Ni4ZnAl3 (P4/mmm), Ga substituting for Al (site 1 of 2), 1 in 12; vdW-DF3-opt2; density of electronic states g(E) within roughly 0.4 eV on either side of the Fermi level: 0.466 states/eV per atom
strontium copper germanide Sr₃Cu₂Ge₃ (No. 63), point defect V_Sr× (9-fold site), 32 atoms/cell; DFT-r2SCAN; density of electronic states g(E) within roughly 0.4 eV on either side of the Fermi level: 0.464 states/eV per atom
MnAl (Pm-3m), Li substituting for Mn, 1 in 16; DFT-r2SCAN; density of electronic states g(E) within roughly 0.4 eV on either side of the Fermi level: 0.483 states/eV per atom; spin polarization near the Fermi level: -35.98 %; net magnetic moment of the simulation cell (spin only): 48.4 μB; largest on-site spin moment: 3.398 μB
ScPt2Si (Cmcm); DFT-PBEsol; density of electronic states g(E) within roughly 0.4 eV on either side of the Fermi level: 0.298 states/eV per atom; modulus of rigidity (Hill average): 81.27 GPa; polycrystalline Young's modulus (Hill): 213.8 GPa; Poisson's ratio (Hill): 0.315; polycrystalline longitudinal elastic wave velocity vl: 4.944 km/s; polycrystalline transverse sound velocity: 2.569 km/s
L12 Au₃Cu, point defect Hf_Au, with 8.33% hafnium; DFT-r2SCAN; density of electronic states g(E) within roughly 0.4 eV on either side of the Fermi level: 0.373 states/eV per atom
paramelaconite (Cu₄O₃), point defect Cl_O (site 1 of 2), 1/12 substitution; DFT (LDA); density of electronic states g(E) within roughly 0.4 eV on either side of the Fermi level: 0.534 states/eV per atom; net magnetic moment of the simulation cell (spin only): 0.000 μB; largest on-site spin moment: 0.000 μB
strontium palladium silicide Sr₃Pd₃Si (No. 2), point defect Siᵢ×, 28 atoms/cell; TASK; density of electronic states g(E) within roughly 0.4 eV on either side of the Fermi level: 0.401 states/eV per atom
hafnium tantalum niobium carbide Hf₃TaNb₃C₇ (No. 8), point defect V_C× (site 7 of 7), 42 atoms/cell; rVV10; density of electronic states g(E) within roughly 0.4 eV on either side of the Fermi level: 0.271 states/eV per atom
Ba₅In₂Sn intermetallic (No. 69), point defect Si_Sn, 1/4 substitution; DFT-r2SCAN; density of electronic states g(E) within roughly 0.4 eV on either side of the Fermi level: 0.938 states/eV per atom
C2 Hf4 N5 Zr3 (No. 107), point defect P_N (site 5 of 5), with 10% phosphorus; BEEF-vdW; density of electronic states g(E) within roughly 0.4 eV on either side of the Fermi level: 0.284 states/eV per atom
CrAu₁₂Ag₃ intermetallic (No. 123), point defect V_Ag× (site 1 of 2), 32 atoms/cell; DFT-PBEsol; density of electronic states g(E) within roughly 0.4 eV on either side of the Fermi level: 0.379 states/eV per atom; spin polarization near the Fermi level: 14.28 %; net magnetic moment of the simulation cell (spin only): 8.505 μB; largest on-site spin moment: 3.719 μB
TiW₇ intermetallic (No. 123), point defect V_Ti×, 32 atoms/cell; DFT-r2SCAN; density of electronic states g(E) within roughly 0.4 eV on either side of the Fermi level: 0.524 states/eV per atom
strontium iron oxide Sr₄Fe₄O₁₁ (No. 65), point defect F_O (site 1 of 3), 1/22 substitution; DFT-HSE06 (remark: not the ground state); density of electronic states g(E) within roughly 0.4 eV on either side of the Fermi level: 0.004 states/eV per atom; net magnetic moment of the simulation cell (spin only): 35 μB; largest on-site spin moment: 4.093 μB
tantalum gallium carbide Ta₁₀Ga₆C (No. 162), point defect Oᵢ×, 34 atoms/cell; HISS; density of electronic states g(E) within roughly 0.4 eV on either side of the Fermi level: 0.236 states/eV per atom
ZrTiPd intermetallic (No. 123); MS-B86bl; density of electronic states g(E) within roughly 0.4 eV on either side of the Fermi level: 0.758 states/eV per atom
Ge2 Ni4 Si2 Zr3 (No. 12), point defect Hᵢ×, 33 atoms/cell; DFT-PBEsol (remark: doubtful: it relaxed to a cell whose proportions differ from the given one's by over 8%); density of electronic states g(E) within roughly 0.4 eV on either side of the Fermi level: 0.414 states/eV per atom
silver phosphide Ag₈P (No. 139), point defect V_Ag× (next to 11 Ag and 1 P), 27 atoms/cell; DFT (LDA); density of electronic states g(E) within roughly 0.4 eV on either side of the Fermi level: 0.305 states/eV per atom
In3GaPSb3 (R3m), Te substituting for P, 1 in 4; mBEEF; density of electronic states g(E) within roughly 0.4 eV on either side of the Fermi level: 0.129 states/eV per atom
scandium carbide Sc₃C (No. 71); DFT-r2SCAN; density of electronic states g(E) within roughly 0.4 eV on either side of the Fermi level: 1.009 states/eV per atom; modulus of rigidity (Hill average): 50.62 GPa; polycrystalline Young's modulus (Hill): 123.9 GPa; Poisson's ratio (Hill): 0.224; polycrystalline longitudinal elastic wave velocity vl: 6.761 km/s; polycrystalline transverse sound velocity: 4.034 km/s
tantalum iridium silicide TaIrSi (No. 62), point defect Sb_Si, 1/8 substitution; DFT-r2SCAN; density of electronic states g(E) within roughly 0.4 eV on either side of the Fermi level: 0.320 states/eV per atom
ZrPt₆Ag intermetallic (No. 123), point defect Zn_Pt (next to 4 Ag and 8 Pt), with 4.17% zinc; WC; density of electronic states g(E) within roughly 0.4 eV on either side of the Fermi level: 0.712 states/eV per atom
Sr2CuSi (R3m); DFT-HSE06; density of electronic states g(E) within roughly 0.4 eV on either side of the Fermi level: 0.509 states/eV per atom
MAX-phase V₂GaC; rev-vdW-DF2; density of electronic states g(E) within roughly 0.4 eV on either side of the Fermi level: 0.587 states/eV per atom
Sc4 Si1 Te3 (No. 13), point defect V_Si×, 32 atoms/cell; MS-B86bl; density of electronic states g(E) within roughly 0.4 eV on either side of the Fermi level: 0.554 states/eV per atom